Calculated properties

Sc4C3 [Cmmm] by r2SCAN+rVV10 → mass density 3.44 g/cm³, formation energy with respect to competing phases 136 meV/atom, cohesive energy per atom 6.24 eV atom⁻¹, density of states at the Fermi level 0.54 per eV per atom
LiSrLa3ZnSb2O12 [P21] by r2SCAN → mass density 6.55 g/cm³, formation energy with respect to competing phases 1 meV/atom, cohesive energy per atom 5.50 eV atom⁻¹
CsPb26Se26F [Fm-3m] by HSEsol → mass density 8.23 g/cm³, formation energy with respect to competing phases 22 meV/atom
In2Te2Se [Cc] by r2SCAN+rVV10 → mass density 5.52 g/cm³, formation energy with respect to competing phases 11 meV/atom, cohesive energy per atom 3.09 eV atom⁻¹
Cu6GaGe [P-6m2] by r2SCAN → mass density 8.87 g/cm³, formation energy with respect to competing phases 16 meV/atom, cohesive energy per atom 3.80 eV atom⁻¹, density of states at the Fermi level 0.30 per eV per atom
K2VSbSe2S3 [Pnma] by r2SCAN+rVV10 → mass density 3.27 g/cm³, formation energy with respect to competing phases 35 meV/atom, cohesive energy per atom 3.67 eV atom⁻¹
AlB3O6 [P21/c] by r2SCAN+rVV10 → mass density 2.85 g/cm³, formation energy with respect to competing phases 52 meV/atom, cohesive energy per atom 6.69 eV atom⁻¹
LaThB4C2 [R-3m] by r2SCAN → mass density 7.17 g/cm³, formation energy with respect to competing phases 6 meV/atom, cohesive energy per atom 6.80 eV atom⁻¹, density of states at the Fermi level 0.22 per eV per atom